According to r2SCAN, a Ga atom (bonded to 5 O; to 4 O without the defect; 3.34 Å from the defect) at an O vacancy holding one H (charge +1; as H on metal; the missing O was bonded to 1 In, 1 Ga and 2 Zn; nearest metals Ga at 1.9 Å, In at 2.3 Å, Zn at 2.6 Å, Zn at 3.1 Å and In at 3.6 Å) in amorphous-phase InGaZnO₄ (remark: such values missed their lab check; a learned potential made the glass; includes a lasting rearrangement of the glass) has a quadrupole interaction constant C_Q of the ⁷¹Ga nucleus of 8.0 MHz and a η (EFG) of 0.76.